1. SrTiO$_{3}$ in the cubic Pm-3m structure with 12.5% of the Sr atoms replaced by Y (2.1×10²¹ cm⁻³), periodic array of neutral dopants, at the undoped r2SCAN lattice, site symmetry m-3m: r²SCAN (remark: not checked against measurements; forms that distort the whole host were lower) average first-shell distance around yttrium 2.682 angstrom, Y displacement from the substitutional site 0.00 angstrom, mean nearest-neighbour distance at the substitution site in the pristine host 2.762 angstrom